[rSCAN] ordered Sn₀.₅Ge₀.₂₅Si₀.₂₅ in P3m1: N(E) within ~0.4 eV of E_F = 0.122 states/eV per atom
[DFT (PBEsol)] L11 NiCu in R3̄m, gold dopant on a copper site, with 25% gold (remark: doubtful): spin polarization near the Fermi level = -26.19 %, total spin moment m_s of the cell = 1.065 μ_B
[DFT (PBEsol)] ordered AlP₀.₅As₀.₅ in Cm (remark: doubtful): electron band mass = 0.31 mₑ
[DFT (PBE)] lithium silver chloride Li₄AgCl₅ in I4/mmm: volume = 18.7 Å^3/atom
[DFT (PBEsol)] intermetallic TaW in Cmmm, hafnium dopant on a tantalum site, 1 out of 16: N(E) within ~0.4 eV of E_F = 0.766 states/eV per atom
[DFT (PBE)] BiInAsSb in R3m, (112̄0) surface, d_slab = 8.2 Å: electron work function = 4.14 eV
[rev-vdW-DF2] rock-salt BaO in Fm-3m, (001) surface, 14.0 Å film: VBM depth below vacuum = 3.37 eV [lab value: BaO (Fm-3m): ionisation energy 5 eV (photoemission threshold)]
[PBE0@PBE] yttrium orthophosphate, (100) surface slab, thickness: approx. 10 Å: calculated bandgap energy = 7.56 eV